Calculated properties

- a-HfSiO4/crystalline VYN2 interface, with 2 O/nm² at the interface: DFT (r2SCAN) (remark: a learned potential made the glass; this method failed its lab check) WF_eff 3.681 eV